DFT results

| compound | system | functional | remark | result |
|---|---|---|---|---|
| clean Si0.25Ge0.75(001)-2×1 | band of the Si-Si stretch of SiH3 bonded to Si (mixed with the motion of the slab's own bonds; one mode per cell) at the reacting site after the step Si2H6(g) → Si2H5* + H* (at the two atoms of one dimer (bare Si and bare Si)), 2.5 nm² cell | r2SCAN+rVV10 | not checked against measurements; the product may have lower forms | infrared intensity per cell for polarization perpendicular to the surface 0.1 km/mol |
| GaN(0001), with OH on three in four of the top Ga atoms and H2O on the rest | band of the O-H stretch of weakly hydrogen-bonded OH bonded to Ga (the lower in wavenumber of 2 such; 5 modes per cell), 1.0 nm² cell | GGA-PBEsol | not checked against measurements; the slab has an unscreened polarization field; another conformer than in r2SCAN+rVV10 | infrared intensity per cell for polarization perpendicular to the surface 26 km/mol |
| α-cristobalite SiO₂(101) with a single-silanol density of 4.9 nm⁻² | band of the rock of CH3 bonded to Si (the 3rd highest in wavenumber of 3 such; one mode per cell) at the reacting site after the step Hf-O-H* + SiMe3(NMe2) → Hf-O-SiMe3* + HNMe2 (earlier: HfCl4 binds at O-H and loses Cl as HCl, then H2O replaces the grafted group's Cl with OH, releasing HCl (three times)), 1.6 nm² cell | GGA-PBEsol | not checked against measurements; another conformer than in r2SCAN+rVV10; a dipole slope is far from the other methods'; the product may have lower forms | infrared intensity per cell for polarization perpendicular to the surface 0.0 km/mol |
| Si(100)-(2×1):H with one H bonded to each Si of every dimer | band of the bend of SiH bonded to three Si (4 modes per cell) at the reacting site after the step Si-H* + Si(nPr)Cl3 → Si-Si(nPr)Cl2* + HCl, 1.2 nm² cell | GGA-PBEsol | not checked against measurements; the product may have lower forms | infrared intensity per cell for polarization perpendicular to the surface 0.1 km/mol |
| Ge(100)-2×1 saturated with one SH and one H per dimer (SH groups aligned on one side of the row) | band of the bend of GeH bonded to three Ge (8 modes per cell) at the reacting site before the step S-H* + HfCl4 → S-HfCl3* + HCl, 1.3 nm² cell | GGA-PBEsol | not checked against measurements; rough, from few k-points | absolute IR intensity A per cell (E ∥ surface, both directions summed) 4300 km/mol |
| bare Rh(111) | band of the antisymmetric Ti-Cl stretch of Cl bonded to Rh and Ti (one mode per cell) at the reacting site after the step TiCl3* → TiCl2* + Cl* (earlier: TiCl4 dissociates at its bond to Cl), 1.0 nm² cell | GGA-PBEsol | not checked against measurements; the product may have lower forms | infrared intensity per cell for polarization perpendicular to the surface 0.0 km/mol |
| bare β-Ga2O3(010) | band of the symmetric Mo-O stretch of O bonded to Ga and Mo (mixed with the Ga-O stretch of O bonded to Ga and Mo; one mode per cell) at the reacting site after the step MoO2Cl2 → MoO2Cl* + Cl*, 1.4 nm² cell | r2SCAN+rVV10 | not checked against measurements; other bonds also changed, which the equation doesn't show; the product may have lower forms | infrared intensity per cell for polarization perpendicular to the surface 51 km/mol |
| bare Cu(111) | band of the skeletal bend at C bonded to Mo and O (mixed with the skeletal bend at Mo bonded to five C and four Cu; the 2nd highest in wavenumber of 3 such; 4 modes per cell) at the reacting site after the step Mo(CO)6 → Mo(CO)5* + CO*, 0.9 nm² cell | r2SCAN+rVV10 | not checked against measurements; the product may have lower forms | infrared intensity per cell for polarization perpendicular to the surface 4.1 km/mol |
| Ir(111), with a quarter layer of O in fcc hollows (2×2) | band of the bend of CH bonded to two C and Ir (mixed with the C-C stretch of CH bonded to two C and Ir; the 5th highest in wavenumber of 6 such; 4 modes per cell) at the reacting site after the step RuCp2 → Ru(C5H5)* + C5H5*, 1.0 nm² cell | GGA-PBEsol | not checked against measurements; the product may have lower forms | infrared intensity per cell for polarization perpendicular to the surface 0.1 km/mol |
| Mo(110) (clean) | band of the antisymmetric Mo-O stretch of O bonded to C and three Mo (mixed with the skeletal bend at Mo bonded to 10 Mo and O; one mode per cell) at the reacting site before the step OMe* + H* → MeOH (earlier: MeOH dissociates at a bond to H), 1.1 nm² cell | GGA-PBEsol | not checked against measurements | infrared intensity per cell for polarization perpendicular to the surface 0.0 km/mol |
| amorphous InGaZnO4 with 6.9 OH per nm² | band of the symmetric C-H stretch of CH3 bonded to C (2 modes per cell) at the reacting site before the step O-H* + O-SiH2(NEt2)* → (O)2SiH2* + HNEt2 (earlier: SiH2(NEt2)2 binds at O-H and loses NEt2 as HNEt2), 1.2 nm² cell | rev-vdW-DF2 | not checked against measurements; one small patch, and a learned potential made the glass | infrared intensity per cell for polarization perpendicular to the surface 9.3 km/mol |
| ruthenium(0001) carrying a quarter monolayer of oxygen in hcp hollows, (2×2) | band of the rock of CH3 bonded to N (mixed with the antisymmetric N-C stretch of CH3 bonded to N; the 3rd highest in wavenumber of 3 such; one mode per cell) at the reacting site after the step Hf(NMe2)4 → Hf(NMe2)3* + NMe2*, 1.0 nm² cell | r2SCAN+rVV10 | not checked against measurements; the product may have lower forms | infrared intensity per cell for polarization perpendicular to the surface 0.0 km/mol |
| hydroxylated (0001) face of La₂O₃ in the hexagonal phase with an areal density of 10.0 OH per nm² | band of the skeletal bend at La bonded to eight O (mixed with the Hf-O stretch of OH bonded to Hf and two La; bend of OH bonded to three La; one mode per cell) at the reacting site after the step O-H* + HfCl4 → O-HfCl3* + HCl, 1.2 nm² cell | r2SCAN+rVV10 | not checked against measurements; one of several forms of this termination; the product may have lower forms | infrared intensity per cell for polarization perpendicular to the surface 0.7 km/mol |
| β-Si₃N₄(0001) with 6.0 NH₂/nm² and 6.0 NH/nm² | band of the N-H stretch of weakly hydrogen-bonded NH bonded to two Si (mixed with the antisymmetric N-H stretch of weakly hydrogen-bonded NH2 bonded to Hf and Si; one mode per cell) at the reacting site after the step N-H* + Hf(NMe2)4 → N-Hf(NMe2)3* + HNMe2, 1.5 nm² cell | GGA-PBEsol | not checked against measurements; the product may have lower forms; rough, from few k-points | absolute IR intensity A per cell (E ∥ surface, both directions summed) 120 km/mol |
| mixed adlayer of H₂S, SH and H on sphalerite-structure ZnS(110), formed by adsorbing one molecule per top-layer Zn and dissociating a third of the molecules | band of the S-H stretch of weakly hydrogen-bonded SH2 bonded to Zn (one mode per cell) at the reacting site after the step S-H* + HfCl4 → S-HfCl3* + HCl, 1.2 nm² cell | r2SCAN+rVV10 | not checked against measurements; the product may have lower forms | infrared intensity per cell for polarization perpendicular to the surface 1.1 km/mol |
| bare wurtzite ZnO(10-10) | band of the Zn-O stretch of O bonded to Hf and three Zn (mixed with the motion of the slab's own bonds; one mode per cell) at the reacting site after the step HfCl4 → HfCl3* + Cl*, 1.3 nm² cell | GGA-PBEsol | not checked against measurements; the product may have lower forms; less sure, as it couples to atoms that were held | infrared intensity per cell for polarization perpendicular to the surface 0.0 km/mol |
| AlN(10-10), with one NH2 on each top Al and one H on each top N | band of the N-H stretch of hydrogen-bonded NH2 bonded to Al (one mode per cell) at the reacting site before the step N-H* + N-Hf(NH2)3* → (N)2Hf(NH2)2* + NH3 (earlier: HfCl4 binds at N-H and loses Cl as HCl, then NH3 replaces the grafted group's Cl with NH2, releasing HCl (three times)), 0.9 nm² cell | GGA-PBEsol | not checked against measurements; another conformer than in r2SCAN+rVV10; rough, from few k-points | absolute IR intensity A per cell (E ∥ surface, both directions summed) 490 km/mol |
| hydroxylated α-Al₂O₃(0001) (15.3 bridging OH/nm²) | band of the C-C stretch of CH bonded to two C and Hf (mixed with the bend of CH bonded to two C and Hf; C-C stretch of CH3 bonded to C; the highest in wavenumber of 4 such; one mode per cell) at the reacting site after the step O-H* + Hf(MeCp)2Me(OMe) → O-Hf(MeCp)2(OMe)* + CH4, 1.4 nm² cell | r2SCAN+rVV10 | not checked against measurements; the product may have lower forms | infrared intensity per cell for polarization perpendicular to the surface 0.1 km/mol |
| HfO₂(-111) (monoclinic, hydroxylated, terminal OH 2.3/nm², bridging OH 2.3/nm²) | band of the antisymmetric C-H stretch of CH3 bonded to C (3 modes per cell) at the reacting site after the step O-H* + GaEt3 → O-GaEt2* + C2H6, 1.3 nm² cell | GGA-PBEsol | not checked against measurements; the product may have lower forms | infrared intensity per cell for polarization perpendicular to the surface 29 km/mol |
| (0001) face of 4H-SiC with each surface silicon capped by a single OH group | band of the antisymmetric N-C stretch of CH3 bonded to N (mixed with the rock of CH3 bonded to N; 3 modes per cell) at the reacting site after the step O-H* + Hf(NMe2)4 → O-Hf(NMe2)3* + HNMe2, 1.0 nm² cell | r2SCAN+rVV10 | not checked against measurements; an idealized termination; the product may have lower forms | infrared intensity per cell for polarization perpendicular to the surface 16 km/mol |
| GaAs(110) with 1 ML OH atop surface Ga and 1 ML H atop surface As (one per site) | band of the torsion of OH bonded to Ga (the highest in wavenumber of 3 such; one mode per cell) at the reacting site after the step O-H* + MoO2Cl2 → O-MoO2Cl* + HCl, 1.4 nm² cell | GGA-PBEsol | not checked against measurements; the product may have lower forms | infrared intensity per cell for polarization perpendicular to the surface 1.2 km/mol |